Calculated properties

Q: What does DFT-r2SCAN give for Cu3Sn in P63/mmc?
A: The plasma frequency is 7.13 eV, the rms Fermi velocity is 10.6 ×10⁵ m/s, the resistivity times mean free path is 10.4 ×10⁻¹⁶ Ω m², the lowest plasma frequency is 7.08 eV, the highest plasma frequency is 7.24 eV and the resistivity times mean free path along best axis is 9.83 ×10⁻¹⁶ Ω m².